Formula	Symmetry	Theory	Result
Pd3PtZn6	P21/m	r²SCAN	closest Pt–Zn contact distance 2.57 Å; closest Pd–Zn contact distance 2.59 Å; distance between nearest zinc atoms 2.63 Å
monoclinic LaTl<sub>5</sub>Po<sub>4</sub>	C2/m	r2SCAN+rVV10	closest Tl–Po contact distance 3.20 Å; closest La–Po contact distance 3.29 Å